Calculated properties

formula & space group & system & theory & result \\
\hline
HfMoSn intermetallic & I4/mmm & - & HSE06 & ΔE$_{f}$ -0.18 eV/atom \\
Sn$_{5}$Si$_{2}$C & P3m1 & at 2 gigapascals & r2SCAN+SOC & mean density of states in a window of roughly ±0.2 eV centred on E$_{F}$ 0.179 states/eV per atom \\
Hf$_{2}$RuPd intermetallic & P4/mmm & - & PET-OMat-S (machine-learned potential) & mean atomic volume 17.7 Å³/atom \\
yttrium lutetium sulfide YLu$_{3}$S$_{8}$ & P1 & at the lattice parameters of YSc$_{3}$S$_{8}$ & PBEsol & lowest q = 0 optical phonon frequency ν$_{opt}$ (minus sign if imaginary) 56.41 1/cm; average ε$_{∞}$ 8.045; polarization-averaged long-wavelength refractive index 2.836 \\